SrNa6I8 in Fm-3m, No. 225
functional: r2SCAN+rVV10
shear modulus: 9.7 GPa
tensile modulus: 24.3 GPa
Poisson's ratio ν: 0.25
ρ_calc: 3.89 g cm⁻³
inverse volume compressibility: 16.2 GPa
universal elastic anisotropy (A_U): 0.34

CuCs2Br5 in I4mm, No. 107
functional: r2SCAN+rVV10
magnitude of the Cu quadrupole coupling constant: 72.6 MHz
highest-frequency Cu NQR line: 36.3 MHz

Ni4LaCaSi2 in P-6m2, No. 187
functional: r2SCAN
shear modulus: 42.6 GPa
tensile modulus: 112 GPa
Poisson's ratio ν: 0.31
ρ_calc: 5.71 g cm⁻³
inverse volume compressibility: 95.1 GPa
universal elastic anisotropy (A_U): 1.9

Ta3SbS8 in P63mc
functional: r2SCAN
interband ε_2 at 0.5 eV: 14
interband ε_2 at 0.75 eV: 8.8
interband ε_2 at 1 eV: 3.0
interband ε_2 at 1.25 eV: 4.2
interband ε_2 at 1.5 eV: 7.8
interband ε_2 at 2 eV: 11

Tl3FrBr4 in Cmmm, No. 65
functional: r2SCAN+rVV10
density-of-states mass of conduction electrons: 0.60 m_e
conduction-band effective DOS at 300 K: 1.2e+19 per cm³
energy distance from the lowest conduction band to the next: 0.34 eV
hole eff. mass: 1.2 m_e
hole density-of-states effective mass: 1.9 m_e
N_V (300 K): 6.5e+19 per cm³

SnNi7 in Fm-3m, No. 225
functional: r2SCAN
mean atoms-in-molecules (AIM) charge on Ni: -0.08 e
mean atoms-in-molecules (AIM) charge on Sn: 0.57 e

Cu2Hf3 in I4/mmm, No. 139
functional: r2SCAN
density of states at the Fermi energy: 0.66 per eV per atom

AlNi4Si in Pmc21, No. 26
functional: r2SCAN
interband ε_2 at 0.5 eV: 67
interband ε_2 at 0.75 eV: 88
interband ε_2 at 1 eV: 50
interband ε_2 at 1.25 eV: 32
interband ε_2 at 1.5 eV: 24
interband ε_2 at 2 eV: 17

Au3AgSr2As4 in P-4m2, No. 115
functional: r2SCAN
As 4p orbital occupancy per atom: 4.0
centre of gravity of the occupied As 4p states with respect to the Fermi energy: -3.46 eV

Cs2AmTe3O12 in R-3m
functional: r2SCAN
mean atoms-in-molecules (AIM) charge on Cs: 0.91 e
mean atoms-in-molecules (AIM) charge on Am: 2.45 e
mean atoms-in-molecules (AIM) charge on Te: 3.49 e
mean atoms-in-molecules (AIM) charge on O: -1.23 e

Zn12Au6Ni in R-3m, No. 166
functional: r2SCAN
unscreened free-electron (Drude) plasma energy: 4.95 eV
lowest bare plasma energy over all polarisations: 4.48 eV
lowest volume plasmon energy E_p: 11.31 eV
negative of the ratio of the real to the imaginary part of the permittivity at 633 nm: 0.42
solar-weighted absorptance of an optically thick sample: 28 %
T_vis of a 10 nm film: 14 %

NiScY in P21/m, No. 11
functional: r2SCAN
Sc–Ni nearest-neighbor distance: 2.53 Å
Y–Ni nearest-neighbor distance: 2.58 Å

LaCa7N3 in P3m1, No. 156
functional: r2SCAN+rVV10
electric field gradient V_zz at La: -7.90 ×10²¹ V/m²
EFG asymmetry parameter η at the La site: 0.00
magnitude of the La quadrupole coupling constant: 39.4 MHz
highest-frequency La NQR line: 8.44 MHz
electric field gradient V_zz at N: -1.13 ×10²¹ V/m²
EFG asymmetry parameter η at the N site: 0.08

HfCrSc2S6 in R3, No. 146
functional: r2SCAN
mean atoms-in-molecules (AIM) charge on Sc: 1.88 e
mean atoms-in-molecules (AIM) charge on Cr: 1.30 e
mean atoms-in-molecules (AIM) charge on Hf: 2.24 e
mean atoms-in-molecules (AIM) charge on S: -1.22 e

K2S2O7 in C2/c
functional: r2SCAN
density-of-states mass of conduction electrons: 0.59 m_e
conduction-band effective DOS at 300 K: 1.1e+19 per cm³
energy distance from the lowest conduction band to the next: 1.08 eV
hole eff. mass: 31 m_e
hole density-of-states effective mass: 27 m_e
N_V (300 K): 3.5e+21 per cm³

InAlSb2 in R3m
functional: r2SCAN+rVV10
In 5s orbital occupancy per atom: 1.1
In 5s-band center vs. VBM (occupied states): -6.01 eV
In 5p orbital occupancy per atom: 1.9
Al 3p orbital occupancy per atom: 1.9
Sb 5s orbital occupancy per atom: 1.4
Sb 5s-band center vs. VBM (occupied states): -9.51 eV